* CoFe2 [#69], (100) face, 5.7 Å film: MEAM (force field) E_surf 2.38 J m-2
* ordered TiSi0.5Ge0.5 [#11], (010) face, 9.1 Å film: DFT-PBEsol E_surf 1.90 J m-2
* Ge3Si2C [#156], (11-20) face, 7.4 Å film: PBE+D3 (remark: doubtful: it includes the strain energy of another functional's geometry) E_surf 0.96 J m-2
* NbMo5 [Cmmm], (010) surface, 6.7 Å film: DFT (LDA) E_surf 3.36 J m-2